Relaxed structures from a DFT study of interstitial Be at the Ga core of the 30° Shockley partial in GaAs (F-43m)

They can include metastable forms and reference structures, such as a clean host or a free molecule. Learned potentials proposed many of the starting structures, and made any amorphous part.

The defect in the perfect supercell (As288BeGa288, charge +2), relaxed in r2SCAN:
577
Lattice="20.8284 -19.6372 0 20.8284 19.6372 0 0 0 16.0337" pbc="T T T"
As 20.83 -17.18 0
Ga 23.145 -16.363 0
As 16.201 -13.908 0
As 23.142 -13.909 0
Ga 18.515 -13.09 0
Ga 25.455 -13.093 0
As 11.573 -10.637 0
As 18.514 -10.637 0
As 25.453 -10.638 0
Ga 13.887 -9.82 0
Ga 20.827 -9.818 0
Ga 27.762 -9.818 0.002
As 13.886 -7.366 0
As 20.827 -7.364 0
As 27.761 -7.364 0
Ga 9.261 -6.547 0
Ga 16.2 -6.549 0
Ga 23.138 -6.545 0
Ga 30.062 -6.531 0.003
As 9.259 -4.093 0
As 16.2 -4.094 0
As 23.139 -4.091 0
As 30.074 -4.083 0
As 37.03 -4.057 0.001
Ga 4.637 -3.271 0
Ga 11.574 -3.277 0
Ga 18.513 -3.276 0
Ga 25.449 -3.27 0.001
Ga 32.378 -3.256 0.003
As 4.63 -0.818 0
As 11.572 -0.821 0
As 18.513 -0.82 0
As 25.453 -0.817 0
As 32.397 -0.809 0
As 39.346 -0.808 0.001
Ga 0.008 0.006 0.002
Ga 6.946 -0.003 0
Ga 13.886 -0.009 0
Ga 20.827 -0.005 0
Ga 27.765 0.005 0.001
Ga 34.711 0.01 0.002
As 6.942 2.452 0
As 13.884 2.45 0.001
As 20.83 2.452 0.001
As 27.77 2.457 0
As 34.714 2.459 0
Ga 9.255 3.264 0.002
Ga 23.144 3.269 0
Ga 30.083 3.275 0
Ga 37.029 3.277 0
As 9.249 5.722 0.001
As 16.206 5.731 0.012
As 23.147 5.725 0.001
As 30.086 5.728 0
Ga 11.56 6.527 0.012
Ga 18.53 6.528 0
Ga 25.462 6.544 0
Ga 32.401 6.546 0
As 11.54 8.988 0.001
As 18.531 8.989 0.024
As 25.461 8.999 0.001
Ga 20.851 9.81 0
Ga 27.777 9.818 0
As 20.828 12.266 0.012
As 27.773 12.272 0
As 23.146 15.549 0.001
Ga 18.529 16.382 0.013
Ga 13.844 9.766 0.065
Ga 16.236 13.149 0.065
Ga 19.674 -16.361 2.005
As 19.672 -13.908 2.004
As 26.611 -13.912 2.004
Ga 15.043 -13.09 2.004
Ga 21.986 -13.091 2.004
As 15.043 -10.637 2.004
As 21.984 -10.637 2.004
As 28.919 -10.641 2.005
Ga 10.417 -9.819 2.004
Ga 17.357 -9.819 2.004
Ga 24.296 -9.818 2.005
Ga 31.227 -9.828 2.019
As 10.415 -7.365 2.004
As 17.357 -7.365 2.004
As 24.296 -7.364 2.005
As 31.231 -7.372 1.995
Ga 12.73 -6.549 2.004
Ga 19.67 -6.547 2.005
Ga 26.605 -6.541 2.006
As 5.788 -4.092 2.004
As 12.729 -4.094 2.004
As 19.67 -4.092 2.004
As 26.608 -4.089 2.005
As 33.561 -4.077 1.995
Ga 8.104 -3.275 2.004
Ga 15.043 -3.278 2.004
Ga 21.982 -3.274 2.005
Ga 28.916 -3.264 2.008
Ga 35.875 -3.254 2.019
As 1.161 -0.814 2.005
As 8.1 -0.821 2.004
As 15.042 -0.822 2.004
As 21.984 -0.819 2.005
As 28.924 -0.814 2.005
As 35.872 -0.808 2.005
Ga 3.478 0.002 2.005
Ga 10.415 -0.007 2.005
Ga 17.355 -0.005 2.003
Ga 24.296 0 2.005
Ga 31.235 0.006 2.006
Ga 38.189 0.009 2.007
As 10.412 2.449 2.005
As 3.472 2.455 2.004
As 17.356 2.455 2.004
As 24.299 2.454 2.005
As 31.242 2.457 2.005
As 38.187 2.459 2.004
Ga 5.786 3.271 2.005
Ga 12.725 3.258 2.007
Ga 19.673 3.265 2.004
Ga 26.613 3.274 2.005
Ga 33.556 3.277 2.005
As 12.723 5.718 2.01
As 19.676 5.723 2.009
As 26.615 5.728 2.005
As 33.557 5.729 2.004
Ga 8.094 6.54 2.007
Ga 15.033 6.527 2.016
Ga 21.992 6.541 2.005
Ga 28.93 6.545 2.005
As 15.055 8.989 2.028
As 21.992 8.998 2.009
As 28.93 8.999 2.005
Ga 17.365 9.813 2.018
Ga 24.309 9.819 2.004
As 17.372 12.266 2.028
As 24.3 12.273 2.004
Ga 19.686 13.108 2.016
Ga 26.619 13.092 2.003
As 19.678 15.555 2.01
Ga 21.998 16.373 2.007
Ga 33.513 -6.514 2.072
As 20.83 -17.179 4.008
Ga 23.145 -16.362 4.008
As 16.201 -13.908 4.008
As 23.142 -13.909 4.008
Ga 18.515 -13.09 4.008
Ga 25.454 -13.092 4.009
As 11.572 -10.637 4.008
As 18.514 -10.637 4.008
As 25.453 -10.637 4.008
Ga 13.887 -9.82 4.008
Ga 20.827 -9.818 4.008
Ga 27.763 -9.819 4.011
As 13.886 -7.366 4.008
As 20.828 -7.364 4.009
As 27.77 -7.364 4.006
Ga 9.259 -6.548 4.008
Ga 16.2 -6.548 4.008
Ga 23.14 -6.545 4.009
Ga 30.077 -6.538 4.013
As 9.258 -4.093 4.008
As 16.199 -4.093 4.008
As 23.14 -4.091 4.009
As 30.081 -4.088 4.007
As 37.034 -4.081 4.013
Ga 4.636 -3.271 4.009
Ga 11.573 -3.278 4.008
Ga 18.512 -3.275 4.008
Ga 25.45 -3.27 4.009
Ga 32.389 -3.267 4.013
As 4.631 -0.818 4.009
As 11.571 -0.822 4.008
As 18.512 -0.819 4.008
As 25.454 -0.817 4.009
As 32.4 -0.817 4.006
As 39.346 -0.811 4.009
Ga 0.006 0.007 4.009
Ga 6.946 -0.003 4.009
Ga 13.885 -0.009 4.009
Ga 20.826 -0.003 4.008
Ga 27.766 0.004 4.01
Ga 34.712 0.009 4.011
As 13.884 2.448 4.009
As 6.942 2.452 4.008
As 20.828 2.453 4.009
As 27.77 2.456 4.009
As 34.714 2.459 4.008
Ga 9.255 3.266 4.009
Ga 16.197 3.262 4.01
Ga 23.142 3.271 4.008
Ga 30.084 3.274 4.01
Ga 37.029 3.277 4.009
As 9.252 5.722 4.009
As 16.201 5.721 4.012
As 23.144 5.726 4.01
As 30.086 5.727 4.009
Ga 11.562 6.534 4.013
Ga 18.515 6.538 4.01
Ga 25.46 6.545 4.008
Ga 32.4 6.546 4.008
As 11.564 8.992 4.013
As 18.52 8.996 4.015
As 25.459 9 4.009
Ga 13.871 9.809 4.021
Ga 20.836 9.82 4.01
Ga 27.776 9.818 4.008
As 13.897 12.265 4.014
As 20.835 12.274 4.012
As 27.771 12.272 4.008
Ga 16.204 13.11 4.021
Ga 23.152 13.097 4.01
As 23.148 15.549 4.01
Ga 18.522 16.378 4.014
Ga 19.674 -16.36 6.013
As 19.672 -13.908 6.013
As 26.611 -13.911 6.013
Ga 15.043 -13.09 6.012
Ga 21.986 -13.09 6.013
As 15.043 -10.637 6.013
As 21.985 -10.636 6.013
As 28.922 -10.64 6.013
Ga 10.416 -9.819 6.013
Ga 17.357 -9.819 6.012
Ga 24.296 -9.818 6.012
Ga 31.229 -9.821 6.012
As 10.414 -7.366 6.013
As 17.357 -7.365 6.013
As 24.301 -7.364 6.012
As 31.239 -7.366 6.012
Ga 12.729 -6.549 6.012
Ga 19.669 -6.546 6.012
Ga 26.612 -6.542 6.012
Ga 33.541 -6.534 6.012
As 5.789 -4.091 6.013
As 12.728 -4.094 6.013
As 19.669 -4.091 6.013
As 26.611 -4.09 6.012
As 33.558 -4.086 6.012
Ga 8.104 -3.275 6.013
Ga 15.042 -3.278 6.012
Ga 21.982 -3.273 6.012
Ga 28.92 -3.267 6.012
Ga 35.869 -3.258 6.012
As 1.161 -0.814 6.013
As 8.101 -0.821 6.013
As 15.042 -0.822 6.012
As 21.983 -0.819 6.013
As 28.926 -0.816 6.013
As 35.873 -0.81 6.013
Ga 3.477 0.002 6.013
Ga 10.415 -0.007 6.012
Ga 17.355 -0.006 6.012
Ga 24.296 0.001 6.012
Ga 31.239 0 6.012
Ga 38.188 0.009 6.012
As 10.412 2.45 6.012
As 3.472 2.455 6.013
As 17.357 2.451 6.012
As 24.299 2.455 6.013
As 31.243 2.453 6.013
As 38.187 2.459 6.013
Ga 5.786 3.271 6.012
Ga 12.725 3.262 6.012
Ga 19.671 3.267 6.012
Ga 26.612 3.274 6.013
Ga 33.556 3.276 6.012
As 12.726 5.72 6.012
As 19.673 5.724 6.012
As 26.615 5.728 6.013
As 33.557 5.728 6.013
Ga 8.094 6.541 6.012
Ga 15.037 6.536 6.012
Ga 21.988 6.544 6.012
Ga 28.93 6.546 6.012
As 15.045 8.995 6.012
As 21.989 9 6.013
As 28.93 9 6.013
Ga 17.356 9.819 6.012
Ga 24.306 9.82 6.013
As 17.363 12.274 6.012
As 24.303 12.274 6.013
Ga 19.679 13.101 6.012
Ga 26.62 13.092 6.013
As 19.678 15.552 6.013
Ga 21.995 16.372 6.013
As 20.83 -17.179 8.017
Ga 23.145 -16.363 8.016
As 16.201 -13.908 8.017
As 23.142 -13.909 8.017
Ga 18.515 -13.09 8.017
Ga 25.455 -13.092 8.016
As 11.572 -10.637 8.017
As 18.514 -10.637 8.017
As 25.453 -10.637 8.017
Ga 13.887 -9.82 8.017
Ga 20.827 -9.818 8.016
Ga 27.763 -9.819 8.014
As 13.886 -7.366 8.017
As 20.828 -7.364 8.016
As 27.77 -7.365 8.019
Ga 9.259 -6.548 8.017
Ga 16.2 -6.548 8.017
Ga 23.14 -6.545 8.015
Ga 30.077 -6.538 8.012
As 9.258 -4.093 8.017
As 16.199 -4.093 8.017
As 23.14 -4.091 8.016
As 30.081 -4.088 8.018
As 37.034 -4.081 8.012
Ga 4.636 -3.271 8.016
Ga 11.573 -3.278 8.017
Ga 18.512 -3.275 8.017
Ga 25.45 -3.27 8.015
Ga 32.39 -3.267 8.012
As 4.631 -0.818 8.016
As 11.571 -0.822 8.017
As 18.512 -0.819 8.018
As 25.454 -0.817 8.016
As 32.4 -0.816 8.019
As 39.346 -0.811 8.015
Ga 0.006 0.007 8.016
Ga 6.946 -0.003 8.016
Ga 13.885 -0.009 8.016
Ga 20.826 -0.003 8.017
Ga 27.766 0.004 8.015
Ga 34.712 0.009 8.014
As 13.884 2.448 8.015
As 6.942 2.452 8.016
As 20.828 2.453 8.016
As 27.77 2.456 8.016
As 34.714 2.459 8.017
Ga 9.255 3.266 8.015
Ga 16.197 3.262 8.015
Ga 23.142 3.271 8.017
Ga 30.084 3.274 8.015
Ga 37.029 3.277 8.016
As 9.252 5.722 8.015
As 16.201 5.721 8.012
As 23.144 5.726 8.016
As 30.086 5.727 8.016
Ga 11.562 6.534 8.011
Ga 18.515 6.538 8.015
Ga 25.459 6.546 8.017
Ga 32.4 6.546 8.016
As 11.564 8.992 8.012
As 18.52 8.996 8.01
As 25.459 9 8.016
Ga 13.871 9.809 8.004
Ga 20.836 9.82 8.015
Ga 27.776 9.818 8.017
As 13.897 12.266 8.011
As 20.835 12.274 8.013
As 27.771 12.272 8.018
Ga 16.204 13.109 8.004
Ga 23.152 13.097 8.015
As 23.148 15.549 8.016
Ga 18.522 16.378 8.011
Ga 19.674 -16.361 10.02
As 19.672 -13.908 10.021
As 26.611 -13.912 10.021
Ga 15.043 -13.09 10.021
Ga 21.986 -13.091 10.021
As 15.043 -10.637 10.021
As 21.984 -10.637 10.021
As 28.919 -10.641 10.02
Ga 10.417 -9.819 10.021
Ga 17.357 -9.819 10.021
Ga 24.296 -9.818 10.02
Ga 31.227 -9.828 10.006
As 10.415 -7.366 10.021
As 17.357 -7.365 10.021
As 24.296 -7.364 10.02
As 31.231 -7.372 10.03
Ga 12.73 -6.548 10.021
Ga 19.67 -6.547 10.02
Ga 26.605 -6.541 10.019
Ga 33.513 -6.514 9.953
As 5.788 -4.092 10.021
As 12.729 -4.094 10.021
As 19.67 -4.092 10.021
As 26.608 -4.089 10.02
As 33.561 -4.077 10.03
Ga 8.104 -3.275 10.021
Ga 15.043 -3.278 10.021
Ga 21.982 -3.274 10.02
Ga 28.916 -3.264 10.017
Ga 35.875 -3.254 10.006
As 1.161 -0.814 10.02
As 8.1 -0.821 10.021
As 15.042 -0.822 10.021
As 21.984 -0.819 10.02
As 28.924 -0.814 10.02
As 35.872 -0.808 10.02
Ga 3.478 0.002 10.02
Ga 10.415 -0.007 10.02
Ga 17.355 -0.005 10.022
Ga 24.296 0 10.02
Ga 31.235 0.006 10.019
Ga 38.189 0.01 10.018
As 10.412 2.449 10.02
As 3.472 2.455 10.021
As 17.356 2.455 10.021
As 24.299 2.454 10.02
As 31.242 2.457 10.02
As 38.187 2.459 10.021
Ga 5.786 3.271 10.02
Ga 12.725 3.259 10.018
Ga 19.673 3.265 10.021
Ga 26.613 3.274 10.02
Ga 33.556 3.277 10.02
As 12.723 5.718 10.015
As 19.675 5.723 10.016
As 26.615 5.727 10.02
As 33.557 5.729 10.021
Ga 8.094 6.54 10.018
Ga 15.033 6.527 10.008
Ga 21.992 6.541 10.02
Ga 28.93 6.545 10.02
As 15.055 8.989 9.997
As 21.992 8.998 10.017
As 28.93 8.999 10.02
Ga 17.365 9.813 10.007
Ga 24.309 9.819 10.021
As 17.372 12.266 9.997
As 24.299 12.273 10.021
Ga 19.686 13.107 10.008
Ga 26.619 13.092 10.022
As 19.678 15.555 10.015
Ga 21.998 16.373 10.018
As 20.83 -17.18 12.025
Ga 23.145 -16.363 12.025
As 16.201 -13.908 12.025
As 23.142 -13.909 12.025
Ga 18.515 -13.09 12.025
Ga 25.455 -13.093 12.025
As 11.573 -10.637 12.025
As 18.514 -10.637 12.025
As 25.453 -10.638 12.025
Ga 13.887 -9.82 12.025
Ga 20.827 -9.818 12.025
Ga 27.762 -9.818 12.023
As 13.886 -7.366 12.025
As 20.827 -7.364 12.025
As 27.761 -7.364 12.024
Ga 9.261 -6.547 12.025
Ga 16.2 -6.549 12.025
Ga 23.138 -6.545 12.024
Ga 30.062 -6.531 12.021
As 9.259 -4.093 12.025
As 16.2 -4.094 12.025
As 23.139 -4.091 12.025
As 30.074 -4.083 12.025
As 37.03 -4.057 12.024
Ga 4.637 -3.271 12.025
Ga 11.574 -3.277 12.025
Ga 18.512 -3.276 12.025
Ga 25.449 -3.27 12.024
Ga 32.378 -3.256 12.021
As 4.63 -0.818 12.025
As 11.572 -0.821 12.025
As 18.513 -0.82 12.025
As 25.453 -0.817 12.025
As 32.397 -0.809 12.024
As 39.346 -0.808 12.024
Ga 0.008 0.006 12.023
Ga 6.946 -0.003 12.025
Ga 13.886 -0.009 12.025
Ga 20.827 -0.005 12.025
Ga 27.765 0.005 12.024
Ga 34.711 0.01 12.023
As 6.942 2.452 12.025
As 13.884 2.451 12.024
As 20.83 2.452 12.024
As 27.77 2.457 12.025
As 34.714 2.459 12.025
Ga 9.255 3.264 12.023
Ga 16.197 3.259 12.028
Ga 23.144 3.269 12.025
Ga 30.083 3.275 12.024
Ga 37.029 3.277 12.025
As 9.249 5.721 12.024
As 16.206 5.731 12.013
As 23.147 5.725 12.024
As 30.086 5.728 12.025
Ga 11.56 6.527 12.012
Ga 18.53 6.528 12.025
Ga 25.462 6.544 12.025
Ga 32.401 6.547 12.025
As 11.54 8.988 12.024
As 18.531 8.989 12.001
As 25.461 8.999 12.024
Ga 13.844 9.766 11.96
Ga 20.851 9.81 12.025
Ga 27.777 9.818 12.025
As 20.827 12.266 12.013
As 27.773 12.272 12.025
Ga 16.236 13.149 11.96
Ga 23.155 13.098 12.028
As 23.146 15.548 12.024
Ga 18.529 16.382 12.012
As 13.904 12.26 12.06
Ga 19.674 -16.361 14.029
As 19.672 -13.909 14.029
As 26.61 -13.913 14.029
Ga 15.043 -13.09 14.029
Ga 21.985 -13.091 14.029
As 15.043 -10.637 14.029
As 21.984 -10.637 14.029
As 28.916 -10.641 14.029
Ga 10.417 -9.82 14.029
Ga 17.357 -9.819 14.029
Ga 24.296 -9.818 14.029
Ga 31.22 -9.825 14.029
As 10.416 -7.366 14.029
As 17.357 -7.365 14.029
As 24.295 -7.364 14.029
As 31.21 -7.372 14.029
Ga 12.73 -6.549 14.029
Ga 19.67 -6.547 14.029
Ga 26.604 -6.541 14.029
Ga 33.478 -6.49 14.029
As 5.79 -4.091 14.029
As 12.729 -4.094 14.029
As 19.67 -4.092 14.029
As 26.607 -4.089 14.029
As 33.553 -4.058 14.029
Ga 8.106 -3.274 14.029
Ga 15.043 -3.279 14.029
Ga 21.982 -3.274 14.029
Ga 28.913 -3.262 14.029
Ga 35.87 -3.249 14.029
As 1.157 -0.817 14.029
As 8.102 -0.819 14.029
As 15.043 -0.822 14.029
As 21.984 -0.819 14.029
As 28.923 -0.812 14.029
As 35.871 -0.805 14.029
Ga 3.476 -0.001 14.029
Ga 10.417 -0.005 14.029
Ga 17.356 -0.008 14.029
Ga 24.296 0 14.029
Ga 31.235 0.008 14.029
Ga 38.19 0.009 14.029
As 3.471 2.453 14.029
As 10.414 2.454 14.029
As 17.358 2.451 14.029
As 24.3 2.454 14.029
As 31.241 2.458 14.029
As 38.187 2.459 14.029
Ga 5.785 3.269 14.029
Ga 12.73 3.259 14.029
Ga 19.675 3.261 14.029
Ga 26.613 3.273 14.029
Ga 33.555 3.277 14.029
As 12.713 5.73 14.029
As 19.68 5.72 14.029
As 26.616 5.727 14.029
As 33.557 5.729 14.029
Ga 8.094 6.538 14.029
Ga 15.041 6.457 14.029
Ga 21.997 6.538 14.029
Ga 28.931 6.546 14.029
As 15.042 9.045 14.029
As 21.996 8.995 14.029
As 28.931 8.999 14.029
Ga 17.433 9.765 14.03
Ga 24.313 9.818 14.029
Be 15.049 11.45 14.028
As 17.315 12.26 14.029
As 24.304 12.272 14.029
Ga 19.755 13.123 14.029
Ga 26.623 13.093 14.029
As 19.664 15.56 14.029
Ga 22 16.368 14.03
Ga 16.197 3.259 16.031
As 13.904 12.26 15.998
Ga 23.156 13.098 16.031
